Computed values

formula, symmetry, system, functional, remark, result
tetragonal HgInPd10Se2, I4/mmm, -, PBEsol, -, "density of states within about 0.4 eV of the Fermi energy 0.362 states/eV per atom; E_mix (ref. Pd5InSe and Pd5HgSe, both P4/mmm) -3.082 meV per atom"
CaMg6Cu6, P6/mmm, "neutral Ca-on-Mg antisite (14-fold site), 39-atom cell", HSE06, -, density of states within about 0.4 eV of the Fermi energy 0.335 states/eV per atom
(10-10)-oriented trigonal ZnIr3Sc2 surface, P-3m1, 11.5 Å thin film, EV93, -, density of states within about 0.2 eV of the Fermi energy 0.501 states/eV per atom
(010)-oriented monoclinic Ga3PAs2 surface, Cc, 5.9 Å thin film, HSE06, -, average distance from each atom to its closest neighbor 2.379 Å; film thickness measured between the outermost atomic centers 4.486 Å; shortest interatomic distance d_min 2.330 Å
orthorhombic Al2SrS4, Cccm, -, r²SCAN, -, average volume per atom 23.7 Å³ per atom
(10-11)-oriented rhombohedral Cr6Ti7 surface, R-3m, 8.2 Å thin film, HSE06, -, computed band gap E_g 0.00 eV
monoclinic Fe2VS4, Cm, -, PBEsol+DMFT, -, maximum long-time d-shell magnetic moment in the paramagnetic phase 0.451 Bohr magnetons; highest instantaneous on-site magnetic moment of the d electrons 1.871 Bohr magnetons; quasiparticle mass enhancement 1.564
cubic Al2Nb3C, P4132, "Sc substituting for Nb (Sc_{Nb}), on 1 of 12 sublattice sites", HSE06, -, computed E_LUMO − E_HOMO 0.000 eV
orthorhombic HgCdAsBr, Pmma, -, PET-MAD-S 1.6+D3(BJ) (machine-learned potential), -, enthalpy of formation -0.51 eV/atom
Ag2Cu3Al8, Cmmm, -, HSEsol, -, density of states within about 0.4 eV of the Fermi energy 0.205 states/eV per atom
(11-20)-oriented rhombohedral NiRhSi4 surface, R-3m, 7.8 Å thin film, r²SCAN, -, work function 5.00 eV
In8PAs7, Cm, "Sn substituting for In (site 5 of 8), 1 in 16", HSE06, doubtful, substitution energy E_sub 1.25 eV
tetragonal SnRh3, I4/mmm, -, r²SCAN-L, -, density of states within about 0.4 eV of the Fermi energy 1.087 states/eV per atom
(100)-oriented orthorhombic Al5AuPtSr surface, Imm2, 8.2 Å thin film, HSE06, -, work function 4.12 eV
orthorhombic Pd2Sc5As, Fmmm, "neutral missing Sc atom (V_{Sc}) (11-fold site), vs. pure elements, 32 atoms/cell", BEEF-vdW, doubtful: it includes the strain energy of another functional's geometry, E_f 1.99 eV
Sc6Te3S2, C2, -, optB88-vdW, -, average volume per atom 23.6 Å³ per atom
hexagonal Y2CS, P63/mmc, "N substituting for C (N_{C}), on 1 of 8 sublattice sites", PBEsol, -, substitution energy E_sub -3.00 eV
tetragonal GaHf4Si, I422, -, r²SCAN, -, density of states within about 0.4 eV of the Fermi energy 0.679 states/eV per atom; Voigt–Reuss–Hill shear modulus 89.93 GPa; VRH Young's modulus 221.0 GPa; C11 232.5 GPa; C12 82.66 GPa; C13 85.90 GPa
CsBiN, C2/m, "P substituting for N, 1 in 8", PET-OMAD-S (machine-learned potential), -, substitution energy E_sub 0.70 eV
monoclinic MnKF3, P21/m, -, HSE06, not the ground state, computed band gap E_g 3.91 eV
IrPt, P4/nmm, "neutral Ir vacancy, 32-atom cell, Pt-rich", r²SCAN, -, E_f 0.99 eV
LaAu2ZnAl, I-4m2, "(100) surface, 6.3 Å film", r²SCAN, -, density of states within about 0.2 eV of the Fermi energy 0.660 states/eV per atom
monoclinic FeNbScGe2, C2/m, -, r²SCAN+rVV10, -, average volume per atom 15.9 Å³ per atom
TaMo2, P-3m1, "Re substituting for Mo (next to 2 Mo and 6 Ta), 1 in 24", MACE-MPA-0 (machine-learned potential), -, substitution energy E_sub -0.36 eV
MgCd2Zn2S5, Imm2, "(010) surface, 7.9 Å film", HISS+SOC, -, computed smallest direct gap 3.542 eV
MoSCl3, P-1, "P substituting for S, 1 in 8", r²SCAN+rVV10, -, total spin moment m_s of the cell 7 Bohr magnetons; largest single-site spin moment (m_max) 0.761 Bohr magnetons
Zr4Cu2Au2AlGa3, Cmm2, -, r²SCAN, -, Debye temperature from elastic constants 336.3 K
Ti3Nb2, I4/mmm, "(001) surface, 14.5 Å film", HSE06, -, computed band gap E_g 0.00 eV
monoclinic WB, C2/c, "Ir substituting for W (Ir_{W}), on 1 of 14 sublattice sites", SOGGA, -, density of states within about 0.4 eV of the Fermi energy 0.390 states/eV per atom
Y6ScInN8, P2/m, "neutral In-on-Y antisite (site 3 of 4), 32-atom cell", r²SCAN, -, average outward displacement of the defect's nearest neighbors 0.004 Å; max. displacement of host atoms 0.080 Å
monoclinic ScNaAs2O7, C2, -, HSE06+BSE, -, lowest direct exciton binding energy 1.040 eV; energy of the lowest optically active exciton 4.810 eV; refractive index at 589 nm including excitonic effects 1.875
tetragonal Cu4Ni, I4/mmm, -, EAM (force field), -, C44 83.40 GPa; VRH Poisson's ratio 0.333; polycrystalline longitudinal sound velocity 4.947 km/s; transverse sound velocity v_t of the polycrystalline aggregate 2.474 km/s; Debye temperature from elastic constants 363.7 K